DFT results

The band of the rock of CH3 bonded to C (mixed with the C-C stretch of CH3 bonded to C; the 2nd highest in wavenumber of 3 such; one mode per cell) at the reacting site after the step O-H* + SiMe3(OEt) → O-SiMe2(OEt)* + CH4 on amorphous SiO₂ with a surface OH density of 4.1 nm⁻² (cell area 1.5 nm²) was studied in r²SCAN+rVV10 (remark: such values missed their lab check in r2SCAN+rVV10; one small patch, and a learned potential made the glass; the product may have lower forms), where its wave number (harmonic) equals 1115 cm-1.